First-principles data

Q: What does MS-B86bl give for the (001) surface of Pd4Al (P213) (13.2 Å film) (remark: doubtful: it includes the strain energy of another functional's geometry)?
A: The surface energy is 1.67 J/m2.

Q: What does r2SCAN give for a Ru2Rh(10-11) slab (P-3m1) (t_film = 9.2 Å)?
A: The surface energy is 2.99 J/m2.

Q: What does LDA give for a LaZnAl(110) slab (C2/m) (t_film = 7.9 Å) (remark: doubtful: it includes the strain energy of another functional's geometry)?
A: The surface energy is 1.44 J/m2.

Q: What does optPBE-vdW give for the (110) surface of IrCoCuAl (F-43m) (8.2 Å film) (remark: doubtful: it includes the strain energy of another functional's geometry)?
A: The surface energy is 1.95 J/m2.

Q: What does PET-OMat-S (machine-learned potential) give for a FeSb2(010) slab (Pnnm) (t_film = 9.6 Å)?
A: The surface energy is 0.87 J/m2.

Q: What does PBEsol give for a V3Mo2Cr4(10-10) slab (P-3m1) (t_film = 10.8 Å)?
A: The surface energy is 3.55 J/m2.

Task: estimate the MS-B86bl result for an Al2C(10-10) slab (P6_3/mmc) (t_film = 13.5 Å) (remark: doubtful: it includes the strain energy of another functional's geometry).
Answer: surface energy 1.17 J/m2

Q: What does LDA give for a Fe2Co(001) slab (Fmmm) (t_film = 11.9 Å) (remark: doubtful: it includes the strain energy of another functional's geometry)?
A: The surface energy is 3.11 J/m2.

Task: estimate the PET-MAD-S 1.6 (machine-learned potential) result for the (110) surface of Ca3Mg2Al (P4/mmm) (10.8 Å film).
Answer: surface energy 0.67 J/m2

Task: estimate the PBEsol result for the (110) surface of MnCu2In (Fm-3m) (8.6 Å film).
Answer: surface energy 1.33 J/m2

Task: estimate the AM05 result for a CaCoNi2Ga4(11-20) slab (R-3m) (t_film = 10.0 Å) (remark: doubtful: it includes the strain energy of another functional's geometry).
Answer: surface energy 1.45 J/m2

Q: What does PBEsol give for the (11-20) surface of Ni3GeSi (P-6m2) (7.6 Å film)?
A: The surface energy is 1.78 J/m2.

Task: estimate the r2SCAN+rVV10 result for a RbNa2Bi(100) slab (Pmmn) (t_film = 10.9 Å).
Answer: surface energy 0.41 J/m2

Task: estimate the r2SCAN result for the (001) surface of MgHfSb (P4/nmm) (22.0 Å film).
Answer: surface energy 0.60 J/m2

Task: estimate the EAM (force field) result for the (10-10) surface of Ti3Al (P63/mmc) (19.7 Å film).
Answer: surface energy 1.36 J/m2

Q: What does r2SCAN+D4 give for the (010) surface of InGaAl2N4 (C2/m) (7.5 Å film)?
A: The surface energy is 2.67 J/m2.

Task: estimate the PET-OMAD-S (machine-learned potential) result for a CaZnP(110) slab (C2/m) (t_film = 14.9 Å).
Answer: surface energy 1.01 J/m2

Q: What does PET-MAD-S 1.6 (machine-learned potential) give for the (110) surface of Rb2TaF2Br4 (C2/m) (17.8 Å film)?
A: The surface energy is 0.08 J/m2.

Q: What does r2SCAN give for the (010) surface of CdHg4SSe4 (Imm2) (8.6 Å film)?
A: The surface energy is 0.21 J/m2.

Task: estimate the N12 result for a tetragonal perovskite SrNbO3(100) slab (I4/mcm) (t_film = 11.3 Å) (remark: doubtful: it includes the strain energy of another functional's geometry).
Answer: surface energy 1.24 J/m2

Q: What does BEEF-vdW give for a CaRh2Al2(100) slab (P4/mbm) (t_film = 3.7 Å)?
A: The surface energy is 1.82 J/m2.

Q: What does PBEsol give for a BaYPd2Ga2(11-20) slab (P-3m1) (t_film = 4.5 Å)?
A: The surface energy is 1.06 J/m2.

Task: estimate the AM05 result for a GaAl3P2Sb2(010) slab (Cm) (t_film = 4.1 Å) (remark: doubtful: it includes the strain energy of another functional's geometry).
Answer: surface energy 0.55 J/m2

Q: What does rev-vdW-DF2 give for a PtAg2Cu4(11-20) slab (R3m) (t_film = 5.4 Å) (remark: doubtful: it includes the strain energy of another functional's geometry)?
A: The surface energy is 1.58 J/m2.

Task: estimate the PBEsol+SOC result for the (110) surface of MoMnIrSi (F-43m) (4.2 Å film) (remark: doubtful: it includes the strain energy of another functional's geometry).
Answer: surface energy 2.50 J/m2

Task: estimate the HSE06 result for a Co2AlSi(110) slab (Fm-3m) (t_film = 3.9 Å) (remark: doubtful: it includes the strain energy of another functional's geometry).
Answer: surface energy 1.76 J/m2

Task: estimate the MEAM (force field) result for a Fe3CoNi6(010) slab (P2_1/m) (t_film = 8.0 Å).
Answer: surface energy 1.89 J/m2

Task: estimate the SevenNet-0 (machine-learned potential) result for an YSc2N(11-20) slab (R-3m) (t_film = 6.5 Å).
Answer: surface energy 0.94 J/m2

Task: estimate the LDA result for an ordered InCl0.6I0.4(010) slab (C2/m) (t_film = 4.8 Å) (remark: doubtful: it includes the strain energy of another functional's geometry).
Answer: surface energy 0.18 J/m2

Task: estimate the SevenNet-0 (machine-learned potential) result for an Y5ZrN6(010) slab (C2/m) (t_film = 10.2 Å).
Answer: surface energy 1.46 J/m2

Q: What does MACE-MPA-0 (machine-learned potential) give for a Ca3Bi2Sb(10-10) slab (P6_3/mcm) (t_film = 21.5 Å)?
A: The surface energy is 0.57 J/m2.

Q: What does HSE06 give for the (10-10) surface of Sc2AsTe (R-3m) (11.3 Å film) (remark: doubtful: it includes the strain energy of another functional's geometry)?
A: The surface energy is 1.30 J/m2.